Computed values

[GW (G0W0@HSE06)] sodalite-type tetracalcium trialuminate: theoretical widest gap near the Fermi level = 6.894 eV, theoretical gap between filled and empty levels = 6.894 eV
[DFT (LDA)] orthorhombic KNa₂BO₃ (space group Pmmn), substitutional strontium impurity at the sodium site (Sr_Na), on 1 of 8 sublattice sites (remark: doubtful: it includes the strain energy of another functional's geometry): substitution energy = 0.42 eV
[r²SCAN+D3(BJ)] monoclinic Sn₂PtS₄Se₂ (space group Cm), two-dimensional structure, 1-layer-thick film (remark: doubtful): electron affinity = 4.92 eV
[DFT (LDA)] MgMo2Si2 (space group P4/mbm): density of states within about 0.4 eV of the Fermi level = 0.261 states/eV per atom
[DFT-HSE06] cadmium silicon phosphide chalcopyrite, substitutional gold impurity at the cadmium site (Au_Cd), on 1 of 10 sublattice sites: substitution energy = 1.25 eV
[RS-DDH] hexagonal delafossite ScCuO₂: theoretical widest gap near the Fermi level = 3.882 eV, theoretical gap between filled and empty levels = 3.882 eV [observed: ScCuO2 (phase not stated): optical gap 3.3 eV]
[PBEsol+U] (101̄0)-oriented rhombohedral MnHfF₆ surface (space group R3̄), film 6.7 angstroms in thickness: magnetic moment = 0.62 μB/atom
[HSE12] Ru4CoAl5 (space group P4/mmm), (110) surface, 8.3 Å film: theoretical band gap = 0.00 eV
[PET-OMat-S (machine-learned potential)] orthorhombic Ag₂Cu₇Al₃ (space group Imm2), neutral silver antisite on the aluminum site (Ag_Al) (next to 2 Ag and 10 Cu), 36-atom cell, chemical potentials of the pure elements: formation energy = 0.92 eV
[DFT-r2SCAN] (110)-oriented fergusonite gadolinium niobate surface, film 14.4 angstroms in thickness: ionization potential = 5.45 eV
[DFT (LDA)] monoclinic Sc₆AsP₂Sb₃ (space group C2/m), neutral interstitial oxygen atom (Oᵢ), calculated in a cell of 36 atoms: density of states within about 0.4 eV of the Fermi level = 0.294 states/eV per atom
[MS-B86bl] orthorhombic Y₄AsP₂Sb (space group Cmmm) (remark: doubtful: it includes the strain energy of another functional's geometry): formation energy = -1.52 eV/atom
[DFT (LDA)] orthorhombic SrGa₂O₄ (strontium gallate) (space group Ama2), neutral oxygen interstitial (Oᵢ), calculated in a cell of 42 atoms: net spin moment of the cell = 2 μB, largest spin moment on one atom = 1.241 μB
[DFT-HSE06] monoclinic Bi₃Sb₅P₆Se₂ (space group Cm) (remark: doubtful: it relaxed to a cell whose proportions differ from the given one's by over 8%): volume = 25.6 Å³/atom
[r²SCAN+SOC] tetragonal Sn₂HgBi₂ (space group P4/mbm): density of states within about 0.2 eV of the Fermi level = 0.441 states/eV per atom
[DFT-PBEsol] (101̄1)-oriented rhombohedral W₇Cr₆ surface (space group R3̄m), film 12.4 angstroms in thickness: work function = 4.55 eV
[RS-DDH] monoclinic ScIn₂Al₃N₆ (space group Cm): theoretical widest gap near the Fermi level = 3.016 eV, theoretical gap between filled and empty levels = 3.016 eV
[HSE12] (110)-oriented tetragonal AuZn₂Ga surface (space group P4/mmm), film 7.4 angstroms in thickness (remark: doubtful: it includes the strain energy of another functional's geometry): surface energy = 0.44 J/m2
[PET-OMAD-S (machine-learned potential)] cubic ScTaRuIr (space group F4̄3m), substitutional hafnium impurity at the tantalum site (Hf_Ta), on 1 of 8 sublattice sites: substitution energy = -1.17 eV
[optB88-vdW] trigonal Hf₃ZrS₇Te (space group P3m1), substitutional selenium impurity at the sulfur site (Se_S) (site 4 of 7), on 1 of 28 sublattice sites: density of states within about 0.4 eV of the Fermi level = 0.170 states/eV per atom
[DFT-r2SCAN] orthorhombic W₃Mo₅ (space group Pmm2), substitutional chromium impurity at the molybdenum site (Cr_Mo) (site 4 of 5), 5% Cr-doped: density of states within about 0.4 eV of the Fermi level = 0.533 states/eV per atom
[r²SCAN+D3(BJ)] tetragonal V₃Te₂ (space group I4/mmm): density of states within about 0.2 eV of the Fermi level = 0.732 states/eV per atom
[r²SCAN+D3(BJ)] TiHf2TaSe8 (space group P2/m): lattice constant a = 6.305 Å, lattice constant b = 3.638 Å, lattice constant c = 12.35 Å
[DFT-r2SCAN] hexagonal Hf₆PdIn₂ (space group P6̄2m), neutral hafnium interstitial (Hfᵢ), 27-atom cell, chemical potentials of the pure elements: formation energy = 4.69 eV